{"formula": "ScCdS₂", "sg": "R3̄m", "xc": "PET-OMAD-S (machine-learned potential)", "heat of formation [eV/atom]": -1.2}
{"formula": "Zn2CdSe3", "sg": "I212121", "xc": "HISS", "calculated bandgap energy [eV]": 1.6}
{"formula": "HfGeO4", "sg": "Pmmm", "xc": "DFT-PBEsol", "hole effective mass m_h* harmonically averaged over directions [m₀]": 2.046, "Hill-averaged shear modulus G_H [GPa]": 104.5, "E_VRH [GPa]": 269.7, "Poisson's ratio from the Hill-averaged bulk and shear moduli": 0.291, "polycrystalline longitudinal sound velocity [km/s]": 6.718}
{"formula": "AgCuHgGeSe4", "sg": "I-4", "case": "+1% biaxial strain in the (100) plane", "xc": "DFT-r2SCAN", "remark": "without LO-TO splitting", "highest Γ-point phonon frequency [cm-1]": 258}
{"formula": "TiMo", "sg": "Cmme", "xc": "MACE-MPA-0 (machine-learned potential)", "average volume per atom [A^3/atom]": 16}
{"formula": "ScAuS2", "sg": "R-3m", "xc": "RPA@r²SCAN", "heat of formation [eV/atom]": -1.4}
{"formula": "Pt₂HfGe₃", "sg": "Pm", "xc": "DFT-HSE06", "average volume per atom [A^3/atom]": 19}
{"formula": "Sc₄PSb₃", "sg": "Cmmm", "xc": "DFT-PBEsol", "average volume per atom [A^3/atom]": 23}
{"formula": "Nb₂LuYO₈", "sg": "I4̄", "xc": "LAK", "remark": "doubtful: it includes the strain energy of another functional's geometry", "heat of formation [eV/atom]": -3.6}
{"formula": "CaO₂", "sg": "C2/c", "case": "uniaxial strain ε = +3% along [010]", "xc": "DD-RSH-CAM", "calculated minimum vertical band gap [eV]": 7.998}
{"formula": "GaIn₃P₃As", "sg": "Amm2", "case": "(001) plane strained biaxially by +3%, remaining dimensions unchanged", "xc": "DFT-HSE06", "remark": "without LO-TO splitting", "highest Γ-point phonon frequency [cm-1]": 316}
{"formula": "Ga₄Te₃Se", "sg": "P3m1", "case": "under 1.5 GPa", "xc": "r²SCAN+D3(BJ)", "lattice parameter along the a axis [angstrom]": 3.958, "lattice constant c [angstrom]": 16.25, "mass density [g cm⁻³]": 5.579, "average nearest-neighbor distance [angstrom]": 2.503, "minimum first-shell distance around Te [angstrom]": 2.623, "longest center-to-vertex distance in the Te coordination polyhedron [angstrom]": 2.627}
{"formula": "HgIn₂Te₂", "sg": "P2₁/m", "xc": "DFT-r2SCAN", "lowest zone-center optical phonon frequency (negative if imaginary) [cm-1]": 18.71}
{"formula": "AuYBa₂O₆", "sg": "Fm3̄m", "xc": "optPBE-vdW", "average volume per atom [A^3/atom]": 15}
{"formula": "CrAl2Ga2", "sg": "Fmmm", "xc": "DFT-PBEsol", "compression modulus [GPa]": 97}
{"formula": "Mo₃Nb₂", "sg": "R3̄m", "case": "under 2 GPa", "xc": "DFT-r2SCAN", "lowest zone-center optical phonon frequency (negative if imaginary) [cm-1]": 202.6}